Calculated properties

Formula & Case & Functional & Remark & Surface segregation energy from a substitutional site in bulk Cu, solute at its most stable site on either fracture surface (negative if bound) [eV] \\
\hline
Nb in fcc Cu at the Σ = 11 symmetric tilt boundary, GB plane (113), rotation axis [1-10] & one solute atom per 0.85 nm² & DFT-r2SCAN & not checked against measurements & -0.30 \\